Computed values

DFT (r2SCAN) predicts that a-Dy2Si2O7 on top of 3C-SiC (remark: a learned potential made the glass; this method failed its lab check) has an insulator density of 5.435 g/cm³ and an insulator's optical permittivity of 2.987.
hybrid DFT (HSE06) gives aluminum substituted for germanium or silicon at the interface between SiO2 and the Si0.75Ge0.25(001) substrate (1.66×10¹⁴ per cm²) (remark: an idealized interface; this method failed its lab check) a segregation energy (from the interior of Si0.75Ge0.25) of -0.90 eV.